With r2SCAN, we obtain for an H atom (neighbours Ga at 1.58 Å (which has 3 O); nearest O at 2.60 and 2.60 Å) at an O vacancy with one H 2.4 Å away (charge -1; as H on metal; the missing O was bonded to 2 Ga and 1 Zn; the metals nearest to the vacant site are Ga at 1.5 Å, Zn at 1.7 Å, Ga at 2.1 Å, Ga at 2.6 Å and Ga at 2.9 Å) in amorphous Ga-Zn mixed oxide with a molar Ga-to-Zn ratio of 5:1 (remark: such values missed their lab check, which had only other elements; a learned potential made the glass; metals trap two of the electrons) a ²H QCC (C_Q) of 0.069 MHz and a quadrupolar asymmetry of 0.08. Calculations on an H atom (neighbours Zn at 1.67 Å (which has 3 O), Zn at 1.71 Å (3 O); nearest O at 2.62 and 2.64 Å) at an O vacancy holding two H (charge +2; as one H on metal and a hydroxyl; the missing O was bonded to 1 In, 1 Ga and 2 Zn; nearest metals Zn at 1.9 Å, Zn at 2.0 Å, Ga at 2.2 Å, In at 2.4 Å and Ga at 3.5 Å) in non-crystalline In–Ga–Zn oxide with [In]:[Ga]:[Zn] = 1:4:1 with LAK on r²SCAN geometries (remark: such values missed their lab check, which had only other elements; a learned potential made the glass; the structure isn't a minimum in HSE06) yield a ²H QCC (C_Q) of -0.042 MHz and a quadrupolar asymmetry of 0.66. Calculations on an H atom (of a hydroxyl; nearest O at 0.987 and 1.81 Å; its O has In at 2.19 Å (which has 5 O), In at 2.27 Å (6 O), In at 2.29 Å (6 O)) at interstitial H (charge +1; as a hydroxyl; nearest metals In at 2.6 Å, In at 2.7 Å, In at 2.8 Å, Zn at 3.0 Å and In at 3.1 Å) in amorphous In-Zn mixed oxide with a molar In-to-Zn ratio of 1:1 with HSE06 on r²SCAN geometries (remark: such values missed their lab check, which had only other elements; a learned potential made the glass) yield a ²H QCC (C_Q) of 0.233 MHz and a quadrupolar asymmetry of 0.02. With r2SCAN, we obtain for an H atom (neighbours Zn at 1.70 Å (which has 3 O), Zn at 1.81 Å (3 O), In at 2.17 Å (5 O); nearest O at 2.57 and 2.86 Å) at an O vacancy holding one H (charge -1; as H on metal; the missing O was bonded to 2 In and 2 Zn; nearest metals Zn at 1.8 Å, Zn at 1.9 Å, In at 2.1 Å, In at 2.6 Å and Zn at 3.7 Å) in amorphous In-Ga-Zn oxide (In:Ga:Zn = 3:1:1) (remark: such values missed their lab check, which had only other elements; a learned potential made the glass; it may ionize in a larger cell; metals trap two of the electrons, and in HSE06 such forms are almost never as stable as charge +1) a ²H QCC (C_Q) of 0.046 MHz and a quadrupolar asymmetry of 0.85.